| compound | symmetry | theory | result |
|---|---|---|---|
| Ni$_2$MnSbO$_6$ | P1, triclinic | r²SCAN+U | mean Bader charge (Ni) 1.33 e; mean Bader charge (Mn) 1.87 e; mean Bader charge (Sb) 3.02 e; mean Bader charge (O) -1.26 e |
| Ta5RhIr4 | P4/mmm | DFT (r2SCAN) | mean Bader charge (Ta) 1.26 e; mean Bader charge (Rh) -1.09 e; mean Bader charge (Ir) -1.30 e |
| Ni3ZnGa3 | R-3m | DFT (r2SCAN) | mean Bader charge (Ni) -0.36 e; mean Bader charge (Zn) 0.27 e; mean Bader charge (Ga) 0.27 e |
| Nb$_4$As$_3$ | Cmcm, orthorhombic | DFT (r2SCAN) | mean Bader charge (Nb) 0.98 e; mean Bader charge (As) -1.31 e |
| Pd4Ag2Au5 | P-1 | DFT (r2SCAN) | mean Bader charge (Pd) 0.02 e; mean Bader charge (Ag) 0.24 e; mean Bader charge (Au) -0.11 e |
| Mn$_2$Ti$_3$W(PO$_4$)$_6$ | R3, rhombohedral | r²SCAN+U | mean Bader charge (Mn) 1.63 e; mean Bader charge (Ti) 2.38 e; mean Bader charge (W) 2.20 e; mean Bader charge (P) 3.90 e; mean Bader charge (O) -1.50 e |
| TlCuPu$_2$Se$_4$ | Cmcm, orthorhombic | r²SCAN+rVV10 | mean Bader charge (Tl) 0.62 e; mean Bader charge (Cu) 0.34 e; mean Bader charge (Pu) 1.70 e; mean Bader charge (Se) -1.09 e |
| Ca3Zn2Al7 | R-3m | DFT (r2SCAN) | mean Bader charge (Ca) 1.30 e; mean Bader charge (Zn) -1.16 e; mean Bader charge (Al) -0.22 e |
| Nb$_5$ZnSb$_2$ | I4/mcm, tetragonal | DFT (r2SCAN) | mean Bader charge (Nb) 0.63 e; mean Bader charge (Zn) -0.78 e; mean Bader charge (Sb) -1.18 e |
| Y2Co5B4 | Fmmm | DFT (r2SCAN) | mean Bader charge (Y) 1.70 e; mean Bader charge (Co) -0.26 e; mean Bader charge (B) -0.52 e |
| Zr$_6$In$_2$S | Fm$\bar{3}$m, cubic | DFT (r2SCAN) | mean Bader charge (Zr) 0.74 e; mean Bader charge (In) -1.24 e; mean Bader charge (S) -1.93 e |
| MgNiVO(PO$_4$)$_2$ | Pnma, orthorhombic | r²SCAN+U | mean Bader charge (Mg) 1.80 e; mean Bader charge (Ni) 1.43 e; mean Bader charge (V) 2.24 e; mean Bader charge (P) 3.89 e; mean Bader charge (O) -1.47 e |
| Ba3AgAu2 | Cmmm | DFT (r2SCAN) | mean Bader charge (Ba) 1.20 e; mean Bader charge (Ag) -1.01 e; mean Bader charge (Au) -1.29 e |
| RhV3O9 | C2/c | DFT (r2SCAN) | mean Bader charge (Rh) 1.65 e; mean Bader charge (V) 2.29 e; mean Bader charge (O) -0.95 e |
| Zr$_5$Zn$_2$Sb | I4/mcm, tetragonal | DFT (r2SCAN) | mean Bader charge (Zr) 0.99 e; mean Bader charge (Zn) -1.52 e; mean Bader charge (Sb) -1.92 e |
| CoRhPt | C2/m, monoclinic | DFT (r2SCAN) | mean Bader charge (Co) 0.52 e; mean Bader charge (Rh) -0.10 e; mean Bader charge (Pt) -0.42 e |
| Ba$_4$SnS$_5$ | I4, tetragonal | r²SCAN+rVV10 | mean Bader charge (Ba) 1.46 e; mean Bader charge (Sn) 0.97 e; mean Bader charge (S) -1.37 e |
| NaPTeO5 | P-1 | DFT (r2SCAN) | mean Bader charge (Na) 0.90 e; mean Bader charge (P) 3.86 e; mean Bader charge (Te) 2.50 e; mean Bader charge (O) -1.45 e |
| LaPt$_2$Au$_4$ | I4/mmm, tetragonal | DFT (r2SCAN) | mean Bader charge (La) 1.78 e; mean Bader charge (Pt) -0.25 e; mean Bader charge (Au) -0.32 e |
| La$_7$Ru$_2$Sn$_2$ | Imm2, orthorhombic | DFT (r2SCAN) | mean Bader charge (La) 1.07 e; mean Bader charge (Ru) -1.90 e; mean Bader charge (Sn) -1.83 e |
| ZrCo$_6$Ga$_5$ | Cmmm, orthorhombic | DFT (r2SCAN) | mean Bader charge (Zr) 1.44 e; mean Bader charge (Co) -0.41 e; mean Bader charge (Ga) 0.20 e |
| Y2RuPdGa4 | Amm2 | DFT (r2SCAN) | mean Bader charge (Y) 1.68 e; mean Bader charge (Ru) -1.20 e; mean Bader charge (Pd) -1.16 e; mean Bader charge (Ga) -0.25 e |
| Ti$_2$Nb$_2$In | C2/m, monoclinic | DFT (r2SCAN) | mean Bader charge (Ti) 0.81 e; mean Bader charge (Nb) -0.30 e; mean Bader charge (In) -1.02 e |
| Sc$_4$Ir$_2$ZnGa | R$\bar{3}$m, rhombohedral | DFT (r2SCAN) | mean Bader charge (Sc) 1.56 e; mean Bader charge (Ir) -2.36 e; mean Bader charge (Zn) -0.67 e; mean Bader charge (Ga) -0.87 e |
| Tl$_7$SbH$_{12}$ | Pm, monoclinic | DFT (r2SCAN) | mean Bader charge (Tl) 0.10 e; mean Bader charge (Sb) -0.58 e; mean Bader charge (H) -0.01 e |
| Ca2TiPt7P3 | I-4m2 | DFT (r2SCAN) | mean Bader charge (Ca) 1.44 e; mean Bader charge (Ti) 1.71 e; mean Bader charge (Pt) -0.58 e; mean Bader charge (P) -0.17 e |
| Pd$_5$Zn$_2$Sb | Fmm2, orthorhombic | DFT (r2SCAN) | mean Bader charge (Pd) -0.31 e; mean Bader charge (Zn) 0.48 e; mean Bader charge (Sb) 0.59 e |
| Ba$_2$BiTeO$_6$ | Fm$\bar{3}$m, cubic | DFT (r2SCAN) | mean Bader charge (Ba) 1.61 e; mean Bader charge (Bi) 1.90 e; mean Bader charge (Te) 2.80 e; mean Bader charge (O) -1.32 e |
| TaMo | P21/m | DFT (r2SCAN) | mean Bader charge (Ta) 0.47 e; mean Bader charge (Mo) -0.47 e |
| Ta2O2(SO4)3 | Pna21 | DFT (r2SCAN) | mean Bader charge (Ta) 2.97 e; mean Bader charge (S) 4.13 e; mean Bader charge (O) -1.31 e |
| TlMgVCl6 | C2/c | r²SCAN+U+rVV10 | mean Bader charge (Tl) 0.81 e; mean Bader charge (Mg) 1.74 e; mean Bader charge (V) 1.79 e; mean Bader charge (Cl) -0.72 e |
| KFeMo2O8 | P-3m1 | r²SCAN+U | mean Bader charge (K) 0.89 e; mean Bader charge (Fe) 2.06 e; mean Bader charge (Mo) 2.78 e; mean Bader charge (O) -1.06 e |